Computed values

Stillinger-Weber (force field) run on wurtzite mercury telluride in P6₃mc, no. 186 finished: G_Hill = 14.44 GPa, isotropic Young's modulus in the Voigt–Reuss–Hill (VRH) scheme = 38.89 GPa, elastic stiffness coefficient c11 = 62.66 GPa, elastic stiffness coefficient c12 = 33.64 GPa, elastic stiffness coefficient c13 = 30.60 GPa, elastic stiffness coefficient c33 = 65.70 GPa; vs experiment: HgTe (F-43m): shear modulus = 14.6 GPa (290 K, Hill average from single-crystal stiffnesses), Young's modulus = 39.4 GPa (290 K, Hill average from single-crystal stiffnesses)